| formula | symmetry | case | theory | result |
|---|---|---|---|---|
| Rh3Co7 | Amm2, #38 | - | DFT (PBEsol) | formation energy 0.05 eV/atom |
| Al2NP(110) | Pmc21, #26 | 6.0 Å film | r2SCAN meta-GGA | EA 3.18 eV |
| Co3Ni5 | P2/m, #10 | - | EAM (force field) | bulk modulus K 180 GPa |
| Zr2ScPt3Zn3 | Amm2 | - | r2SCAN+D3(BJ)-ATM | N(E) within ~0.4 eV of E_F 0.634 states/eV per atom; mixing energy relative to ScPtZn and ZrPtZn in the P-62m structure 3.177 meV atom⁻¹ |
| Ta3Nb3W | Cm, #8 | - | DFT (PBEsol) | cell volume per atom 17.3 Å³ per atom |
| ScIn3S6 | P21/m | (010) surface, 5.7 Å film | PET-OMat-S (machine-learned potential) | surface energy σ 0.32 J m-2 |
| Mo3S3SeTe2 | Cm | sheet, 1 layer | r2SCAN+D3(BJ) | cleaving energy 0.46 J m-2 |
| CsTlTaCl6 | P3m1, #156 | - | MS2 | N(E) within ~0.4 eV of E_F 0.790 states/eV per atom |